{"formula": "amorphous In-Ga-Zn-O (In:Ga:Zn = 10:1:1)", "case": "O atom (bonded to 3 In and 1 Ga; to 2 In and 1 Ga without the defect; 2.83 Å from the defect) at an O vacancy holding one H (charge -1; as H on metal; the missing O was bonded to 2 In and 1 Ga; nearest metals Ga at 2.0 Å, In at 2.7 Å, In at 3.0 Å, In at 3.1 Å and In at 3.4 Å)", "xc": "r2SCAN", "remark": "not checked against measurements; a learned potential made the glass; it may ionize in a larger cell; metals trap two of the electrons, and in HSE06 such forms are almost never as stable as charge +1; includes a lasting rearrangement of the glass; without the cell's charged background, about 0.2 eV higher per unit of positive charge; with the core hole its sign may differ", "initial-state O 1s binding-energy shift (relative to its element's mean in the defect-free film) [eV]": 0.50, "initial-state O 1s binding-energy shift (relative to the same atom without the defect) [eV]": 0.64}
{"formula": "amorphous ternary oxide containing indium and zinc in a mole ratio of 2 to 1", "case": "O atom (bonded to 3 In; 3.06 Å from the defect) at interstitial H (charge -1; as a hydroxyl; nearest metals In at 2.5 Å, In at 2.8 Å, In at 2.8 Å, In at 3.1 Å and In at 3.4 Å)", "xc": "r2SCAN", "remark": "not checked against measurements; a learned potential made the glass; metals trap two of the electrons, and in HSE06 such forms are almost never as stable as charge +1; includes a lasting rearrangement of the glass; without the cell's charged background, about 0.2 eV higher per unit of positive charge; with the core hole its sign may differ", "initial-state O 1s binding-energy shift (relative to its element's mean in the defect-free film) [eV]": -0.20, "initial-state O 1s binding-energy shift (relative to the same atom without the defect) [eV]": 0.01}
{"formula": "a-InGaZnO4", "case": "O atom (bonded to 2 In and 1 Ga; 2.86 Å from the defect) at an O vacancy holding two H (charge 0; as two H on metals; the missing O was bonded to 2 In and 1 Ga; nearest metals In at 2.0 Å, Ga at 2.0 Å, In at 2.9 Å, Ga at 3.6 Å and Ga at 3.9 Å)", "xc": "r2SCAN", "remark": "not checked against measurements; a learned potential made the glass; includes a lasting rearrangement of the glass; with the core hole its sign may differ", "initial-state O 1s binding-energy shift (relative to its element's mean in the defect-free film) [eV]": -0.14, "initial-state O 1s binding-energy shift (relative to the same atom without the defect) [eV]": -0.25}
{"formula": "amorphous ternary oxide containing indium and zinc in a mole ratio of 1 to 1", "case": "O atom (bonded to 3 In and 1 Zn; 2.81 Å from the defect) at an O vacancy (charge 0; the missing O was bonded to 3 In and 1 Zn; nearest metals Zn at 1.8 Å, In at 2.0 Å, In at 2.5 Å, In at 2.7 Å and Zn at 2.8 Å)", "xc": "r2SCAN", "remark": "not checked against measurements; a learned potential made the glass; with the core hole its sign may differ", "initial-state O 1s binding-energy shift (relative to its element's mean in the defect-free film) [eV]": -0.22, "initial-state O 1s binding-energy shift (relative to the same atom without the defect) [eV]": 0.27}
{"formula": "amorphous ternary oxide containing indium and gallium in a mole ratio of 2 to 1", "case": "O atom (bonded to 2 In and 1 Ga; 2.24 Å from the defect) at interstitial H (charge +1; as a hydroxyl; nearest metals In at 2.6 Å, In at 2.6 Å, In at 2.9 Å, In at 3.2 Å and Ga at 3.4 Å)", "xc": "r2SCAN", "remark": "not checked against measurements; a learned potential made the glass; without the cell's charged background, about 0.2 eV higher per unit of positive charge; with the core hole its sign may differ", "initial-state O 1s binding-energy shift (relative to its element's mean in the defect-free film) [eV]": -0.19, "initial-state O 1s binding-energy shift (relative to the same atom without the defect) [eV]": 0.17}
{"formula": "amorphous In-Ga-Zn-O (In:Ga:Zn = 4:2:3)", "case": "O atom (bonded to 1 In, 1 Ga and 1 Zn; 1.96 Å from the defect) at interstitial H (charge +1; as a hydroxyl; nearest metals Zn at 2.5 Å, In at 2.6 Å, In at 2.9 Å, In at 3.1 Å and Ga at 3.2 Å)", "xc": "r2SCAN", "remark": "not checked against measurements; a learned potential made the glass; without the cell's charged background, about 0.2 eV higher per unit of positive charge; with the core hole its sign may differ", "initial-state O 1s binding-energy shift (relative to its element's mean in the defect-free film) [eV]": 0.68, "initial-state O 1s binding-energy shift (relative to the same atom without the defect) [eV]": 0.32}
{"formula": "amorphous ternary oxide containing gallium and zinc in a mole ratio of 5 to 1", "case": "O atom (bonded to 3 Ga; 2.91 Å from the defect) at an O vacancy holding one H (charge -1; as H on metal; the missing O was bonded to 3 Ga; nearest metals Ga at 1.5 Å, Ga at 1.7 Å, Ga at 1.9 Å, Ga at 3.3 Å and Ga at 3.5 Å)", "xc": "r2SCAN", "remark": "not checked against measurements; a learned potential made the glass; metals trap two of the electrons, and in HSE06 such forms are almost never as stable as charge +1; without the cell's charged background, about 0.2 eV higher per unit of positive charge; with the core hole its sign may differ", "initial-state O 1s binding-energy shift (relative to its element's mean in the defect-free film) [eV]": 0.28, "initial-state O 1s binding-energy shift (relative to the same atom without the defect) [eV]": -0.31}
{"formula": "amorphous ternary oxide containing indium and zinc in a mole ratio of 1 to 3", "case": "O atom (bonded to 1 In and 3 Zn; 2.48 Å from the defect) at an O vacancy holding one H (charge -1; as H on metal; the missing O was bonded to 1 In and 3 Zn; nearest metals Zn at 1.9 Å, Zn at 2.0 Å, Zn at 2.1 Å, In at 2.1 Å and Zn at 3.0 Å)", "xc": "r2SCAN", "remark": "not checked against measurements; a learned potential made the glass; it may ionize in a larger cell; metals trap two of the electrons, and in HSE06 such forms are almost never as stable as charge +1; without the cell's charged background, about 0.2 eV higher per unit of positive charge; with the core hole its sign may differ", "initial-state O 1s binding-energy shift (relative to its element's mean in the defect-free film) [eV]": 0.47, "initial-state O 1s binding-energy shift (relative to the same atom without the defect) [eV]": 0.18}
{"formula": "amorphous In-Ga-Zn-O (In:Ga:Zn = 2:2:1)", "case": "O atom (bonded to 3 In and 1 Ga; 2.56 Å from the defect) at interstitial H (charge -1; as a hydroxyl; nearest metals Ga at 2.4 Å, In at 2.6 Å, In at 2.6 Å, In at 2.6 Å and In at 2.9 Å)", "xc": "r2SCAN", "remark": "not checked against measurements; a learned potential made the glass; it may ionize in a larger cell; metals trap two of the electrons, and in HSE06 such forms are almost never as stable as charge +1; without the cell's charged background, about 0.2 eV higher per unit of positive charge; with the core hole its sign may differ", "initial-state O 1s binding-energy shift (relative to its element's mean in the defect-free film) [eV]": 0.01, "initial-state O 1s binding-energy shift (relative to the same atom without the defect) [eV]": -0.41}
{"formula": "amorphous ternary oxide containing indium and gallium in a mole ratio of 1 to 1", "case": "O atom (bonded to 4 In; 3.63 Å from the defect) at an O vacancy holding one H (charge +1; as H on metal; the missing O was bonded to 4 In; nearest metals In at 2.2 Å, In at 2.3 Å, In at 2.4 Å, In at 2.5 Å and In at 3.7 Å)", "xc": "r2SCAN", "remark": "not checked against measurements; a learned potential made the glass; without the cell's charged background, about 0.2 eV higher per unit of positive charge; with the core hole its sign may differ", "initial-state O 1s binding-energy shift (relative to its element's mean in the defect-free film) [eV]": 0.09, "initial-state O 1s binding-energy shift (relative to the same atom without the defect) [eV]": -0.14}
{"formula": "amorphous ternary oxide containing indium and gallium in a mole ratio of 3 to 1", "case": "O atom (bonded to 4 In; 2.54 Å from the defect) at an O vacancy holding two H (charge 0; as two H on metals; the missing O was bonded to 3 In; nearest metals In at 1.9 Å, In at 2.1 Å, In at 2.1 Å, In at 3.7 Å and In at 3.7 Å)", "xc": "r2SCAN", "remark": "not checked against measurements; a learned potential made the glass; with the core hole its sign may differ", "initial-state O 1s binding-energy shift (relative to its element's mean in the defect-free film) [eV]": 0.09, "initial-state O 1s binding-energy shift (relative to the same atom without the defect) [eV]": 0.18}
{"formula": "a-Ga2O3", "case": "O atom (bonded to 3 Ga; 2.98 Å from the defect) at an O vacancy (charge 0; the missing O was bonded to 3 Ga; nearest metals Ga at 1.3 Å, Ga at 1.7 Å, Ga at 2.4 Å, Ga at 3.3 Å and Ga at 3.7 Å)", "xc": "r2SCAN", "remark": "not checked against measurements; a learned potential made the glass; with the core hole its sign may differ", "initial-state O 1s binding-energy shift (relative to its element's mean in the defect-free film) [eV]": -0.22, "initial-state O 1s binding-energy shift (relative to the same atom without the defect) [eV]": -0.20}
{"formula": "amorphous In-Ga-Zn-O (In:Ga:Zn = 4:1:1)", "case": "O atom (bonded to 3 In; 3.88 Å from the defect) at interstitial H (charge -1; as a hydroxyl; nearest metals Ga at 2.5 Å, Zn at 2.7 Å, In at 2.7 Å, Zn at 3.1 Å and In at 3.2 Å)", "xc": "r2SCAN", "remark": "not checked against measurements; a learned potential made the glass; it may ionize in a larger cell; metals trap two of the electrons, and in HSE06 such forms are almost never as stable as charge +1; without the cell's charged background, about 0.2 eV higher per unit of positive charge; with the core hole its sign may differ", "initial-state O 1s binding-energy shift (relative to its element's mean in the defect-free film) [eV]": -0.39, "initial-state O 1s binding-energy shift (relative to the same atom without the defect) [eV]": 0.00}
{"formula": "amorphous In-Ga-Zn-O (In:Ga:Zn = 3:1:2)", "case": "O atom (bonded to 1 In and 3 Zn; 3.86 Å from the defect) at interstitial H (charge +1; as a hydroxyl; nearest metals Zn at 2.4 Å, In at 2.5 Å, In at 2.7 Å, Ga at 3.0 Å and In at 3.0 Å)", "xc": "r2SCAN", "remark": "not checked against measurements; a learned potential made the glass; without the cell's charged background, about 0.2 eV higher per unit of positive charge; with the core hole its sign may differ", "initial-state O 1s binding-energy shift (relative to its element's mean in the defect-free film) [eV]": 0.21, "initial-state O 1s binding-energy shift (relative to the same atom without the defect) [eV]": 0.06}
{"formula": "amorphous In-Ga-Zn-O (In:Ga:Zn = 5:1:3)", "case": "O atom (bonded to 4 In; 3.95 Å from the defect) at an O vacancy (charge +2; the missing O was bonded to 4 In; nearest metals In at 2.1 Å, In at 2.4 Å, In at 2.5 Å, In at 2.6 Å and Zn at 3.7 Å)", "xc": "r2SCAN", "remark": "not checked against measurements; a learned potential made the glass; without the cell's charged background, about 0.2 eV higher per unit of positive charge; with the core hole its sign may differ", "initial-state O 1s binding-energy shift (relative to its element's mean in the defect-free film) [eV]": 0.48, "initial-state O 1s binding-energy shift (relative to the same atom without the defect) [eV]": 0.24}
{"formula": "amorphous ternary oxide containing gallium and zinc in a mole ratio of 1 to 1", "case": "O atom (bonded to 4 Zn; 3.24 Å from the defect) at an O vacancy holding two H (charge 0; as two H on metals; the missing O was bonded to 2 Ga and 1 Zn; nearest metals Ga at 1.8 Å, Zn at 1.9 Å, Ga at 2.2 Å, Zn at 3.2 Å and Ga at 3.2 Å)", "xc": "r2SCAN", "remark": "not checked against measurements; a learned potential made the glass; with the core hole its sign may differ", "initial-state O 1s binding-energy shift (relative to its element's mean in the defect-free film) [eV]": -0.09, "initial-state O 1s binding-energy shift (relative to the same atom without the defect) [eV]": -0.05}
{"formula": "amorphous In-Ga-Zn oxide (In:Ga:Zn = 1:1:2)", "case": "O atom (bonded to 2 In and 1 Ga; 2.64 Å from the defect) at an O vacancy holding two H (charge 0; as two H on metals; the missing O was bonded to 1 In and 3 Zn; nearest metals Zn at 1.8 Å, In at 2.1 Å, Zn at 2.1 Å, Zn at 2.6 Å and Zn at 3.5 Å)", "xc": "r2SCAN", "remark": "not checked against measurements; a learned potential made the glass; with the core hole its sign may differ", "initial-state O 1s binding-energy shift (relative to its element's mean in the defect-free film) [eV]": -0.18, "initial-state O 1s binding-energy shift (relative to the same atom without the defect) [eV]": 0.08}
{"formula": "amorphous ternary oxide containing indium and zinc in a mole ratio of 1 to 2", "case": "O atom (bonded to 2 In and 2 Zn; 3.39 Å from the defect) at interstitial H (charge -1; as H on metal; nearest metals In at 1.9 Å, In at 1.9 Å, In at 3.1 Å, Zn at 3.1 Å and Zn at 3.2 Å)", "xc": "r2SCAN", "remark": "not checked against measurements; a learned potential made the glass; usually not the lowest form at this charge; without the cell's charged background, about 0.2 eV higher per unit of positive charge; with the core hole its sign may differ", "initial-state O 1s binding-energy shift (relative to its element's mean in the defect-free film) [eV]": 0.24, "initial-state O 1s binding-energy shift (relative to the same atom without the defect) [eV]": 0.01}
{"formula": "amorphous In-Ga-Zn-O (In:Ga:Zn = 1:2:1)", "case": "O atom (bonded to 1 In, 2 Ga and 1 Zn; 3.35 Å from the defect) at an O vacancy (charge 0; the missing O was bonded to 1 In, 2 Ga and 1 Zn; nearest metals Ga at 1.6 Å, In at 1.7 Å, Ga at 2.1 Å, Zn at 2.5 Å and Zn at 3.6 Å)", "xc": "r2SCAN", "remark": "not checked against measurements; a learned potential made the glass; with the core hole its sign may differ", "initial-state O 1s binding-energy shift (relative to its element's mean in the defect-free film) [eV]": 0.21, "initial-state O 1s binding-energy shift (relative to the same atom without the defect) [eV]": -0.21}
{"formula": "amorphous In-Ga-Zn-O (In:Ga:Zn = 5:1:6)", "case": "O atom (bonded to 1 In and 3 Zn; 3.93 Å from the defect) at interstitial H (charge -1; as H on metal; nearest metals Zn at 1.7 Å, Zn at 1.8 Å, Zn at 2.7 Å, Zn at 3.1 Å and Zn at 3.2 Å)", "xc": "r2SCAN", "remark": "not checked against measurements; a learned potential made the glass; usually not the lowest form at this charge; without the cell's charged background, about 0.2 eV higher per unit of positive charge; with the core hole its sign may differ", "initial-state O 1s binding-energy shift (relative to its element's mean in the defect-free film) [eV]": 0.39, "initial-state O 1s binding-energy shift (relative to the same atom without the defect) [eV]": -0.03}
{"formula": "amorphous In-Ga-Zn oxide (In:Ga:Zn = 1:3:6)", "case": "O atom (bonded to 1 In, 1 Ga and 1 Zn; to 1 In, 1 Ga and 2 Zn without the defect; 3.54 Å from the defect) at an O vacancy (charge 0; the missing O was bonded to 4 Zn; nearest metals Zn at 1.6 Å, Zn at 1.7 Å, Zn at 1.8 Å, Zn at 1.9 Å and Zn at 2.7 Å)", "xc": "r2SCAN", "remark": "not checked against measurements; a learned potential made the glass; with the core hole its sign may differ", "initial-state O 1s binding-energy shift (relative to its element's mean in the defect-free film) [eV]": -0.15, "initial-state O 1s binding-energy shift (relative to the same atom without the defect) [eV]": -0.08}
{"formula": "amorphous In-Ga-Zn-O (In:Ga:Zn = 2:1:3)", "case": "O atom (bonded to 2 In, 1 Ga and 1 Zn; 3.30 Å from the defect) at an O vacancy (charge 0; the missing O was bonded to 2 In, 1 Ga and 1 Zn; nearest metals In at 1.9 Å, In at 2.2 Å, Ga at 2.4 Å, Zn at 3.0 Å and Zn at 3.4 Å)", "xc": "r2SCAN", "remark": "not checked against measurements; a learned potential made the glass; includes a lasting rearrangement of the glass; with the core hole its sign may differ", "initial-state O 1s binding-energy shift (relative to its element's mean in the defect-free film) [eV]": -0.09, "initial-state O 1s binding-energy shift (relative to the same atom without the defect) [eV]": -0.06}